We ran r2SCAN on one impact of a neutral 75 eV Ar atom on Si(100)-(2×1), with one Cl on each dimer atom (incident along the normal, aimed at a point 0.1 Å from the highest Si atom, on a line that passes 0.75 Å from Cl 1.9 Å above the top and 0.10 Å from Si at the top, slab at 0 K, at the moment of the greatest force on the projectile) (remark: not checked against measurements; one trajectory, not a mean) and found that its relative potential energy (reference: substrate at rest, projectile far from the surface) is 26.18 eV.